Calculations on the (110) surface of BaSrLuBiO6 (space group F-43m) with r2SCAN yield an E_surf of 1.1 J m⁻².
With Boltzmann equation in r2SCAN, we obtain for B1 KH a fraction of the phonon thermal conductivity carried by interband tunneling at 300 K (r2SCAN BTE) of 1.28 %, an anisotropy factor κ_lat(max)/κ_lat(min) at T = 300 K from the BTE with the r2SCAN meta-GGA of 1.00, a κ_lat along the lowest-conductivity axis (T = 300 K, BTE, r²SCAN) of 7.88 W/(m·K), a mean relative phonon linewidth at 300 K (BTE, r2SCAN) of 5.12 % and a directionally averaged lattice thermal conductivity κL at 300 K from the r2SCAN phonon BTE of 7.88 W/(m·K).
With r2SCAN, we obtain for orthorhombic Y₂Co₃Al₉(001) surface (space group Cmcm, #63) (no spin) an E_surf of 1.8 J m⁻².
With MPB, on r2SCAN with the gap of HSE06, we obtain for low-temperature Ru₂Ge₃ (remark: the shortest wavelength that was tried) a short-wavelength limit of anomalous group-velocity dispersion in a waveguide of 1584 nm.
With phonons alone in r2SCAN, at 300 K, we obtain for YZr2N3 (space group I4/mmm) a r2SCAN electron mean free path at 300 K, including any spin-orbit correction of 5.2 nm and a r2SCAN electron-phonon resistivity at 300 K, SOC-corrected where applicable of 22.60 micro-ohm cm.
Calculations on orthorhombic BaSrAuN (space group Cmcm, #63) with r2SCAN yield a bulk modulus B of 46 GPa.
With HSE06+D3, we obtain for tetragonal In₈Se (space group I4/mmm, #139) a V/N of 25 A^3/atom.
Calculations on orthorhombic Cu₃GaTe₄ (space group Pmn2₁, #31) with r2SCAN+rVV10 yield a crystal density of 6.23 g/cm³, an E_compound − E_competing phases of 16 meV atom⁻¹, a cohesive energy per atom of 3.34 eV atom⁻¹ and a N(EF) of 0.55 per eV per atom.
Calculations on monoclinic Li₂GeO₃ (space group C2/c, #15) with r2SCAN yield a crystal density of 4.45 g/cm³, an E_compound − E_competing phases of -42 meV atom⁻¹ and a cohesive energy per atom of 4.73 eV atom⁻¹. In the lab, Li2GeO3 (Cmc21) shows a density of 3.53 g/cm³ (294 K).
Calculations on monoclinic PbTi₂O₆ (space group C2/m, #12) with r2SCAN yield a hole effective mass in the heaviest direction of 3.83 m_0, an energy separation between the highest and second-highest valence bands at the VBM k-point of 0.29 eV, a smallest separation ΔE_min to the next band for near-edge hole states of 0.07 eV and a splitting between the spin-up and spin-down valence band maxima of 0.00 eV.
With r2SCAN, we obtain for orthorhombic VMnGa₅ (space group Cmmm, #65) a site magnetic moment (max.) of 3.01 μB, a saturation magnetic polarisation Js of 0.33 T, an absolute spin polarisation at the Fermi level of 16 % and an E(lowest non-FM order) − E(FM) of 10 meV per magnetic atom.
With r2SCAN+rVV10, we obtain for Y4AuTe3 (space group Cmmm) an enthalpy of formation of -1.4 eV atom⁻¹.
With anisotropic Eliashberg theory in r2SCAN, we obtain for tetragonal ScCuGa₅ (space group P4/mmm, #123) a r2SCAN superconducting critical temperature from the anisotropic Eliashberg equations of 2.4 K.
With G0W0@r2SCAN, we obtain for tetragonal Y₅AlTe₄ (space group I4/m, #87) an excited-electron lifetime at 2 eV from one-shot GW of 5.1 fs, an inelastic mean free path (IMFP) of 2 eV electrons from G₀W₀ of 1.6 nm and an inelastic mean free path (IMFP) of 5 eV electrons from G₀W₀ of 0.6 nm.
With r2SCAN, we obtain for hexagonal BaPdBi (space group P-6m2, #187) a V/N of 32 A^3/atom.
Calculations on Gd2Zr2O7 (space group Fd-3m) with HSE06, on the structure from r2SCAN, of the electrons alone, at long wavelengths yield an optical birefringence from the HSE06 hybrid functional of 0.000 and a n (HSE06) of 2.047.
Calculations on tetragonal Cu₂AlBS₄ (space group I-4, #82) with r2SCAN yield a r2SCAN-BTE phonon thermal conductivity at 300 K, maximised over all directions of 8.01 W/(m·K).
Calculations on orthorhombic Pr₂Rh₂Cu(010) surface (space group Cmce, #64) with r2SCAN yield an E_surf of 1.3 J m⁻².
With r2SCAN, we obtain for monoclinic MnPdO₄ (space group P2/m, #10) a net magnetization of 0.0 μB/atom.
Calculations on orthorhombic BiO(IO₃) (space group Pca2₁, #29) with DD-r2SCANH with spin-orbit coupling yield a computed band-gap energy of 3.9 eV. Experiment gives it an optical gap of 3.2 eV (powder, indirect, hydrothermal 24 h, 30 nm crystallites, diffuse reflectance Tauc plot).
Calculations on Y2NiGaSi5 (space group Amm2) with r2SCAN yield an elastic shear modulus of 59 GPa and a modulus of elasticity of 146 GPa.
Calculations on rhombohedral Hg₅Se₄S (space group R3m, #160) with r2SCAN+rVV10 yield an elastic shear modulus of 12 GPa and a modulus of elasticity of 35 GPa.
With HSE06 with spin-orbit coupling, we obtain for SnGeSe2 (space group R3m) a HSE06+SOC band gap of 0.08 eV.
Calculations on tetragonal ScWC₂ (space group I4₁/amd, #141) with r2SCAN yield a crystal density of 9.58 g/cm³, an E_compound − E_competing phases of 39 meV atom⁻¹, a cohesive energy per atom of 7.24 eV atom⁻¹ and a N(EF) of 0.23 per eV per atom.